BiGeISe2 (No. 12) by HSE06 => calculated band gap 1.43 eV
B3CCo4W4 (No. 6) by r2SCAN => volume 10.0 Å³/atom
CoGaNd (No. 62) by r2SCAN => shear modulus 44 GPa, Young's modulus 110 GPa
O7Pt3Zn (No. 148) by r2SCAN => volume 12.0 Å³/atom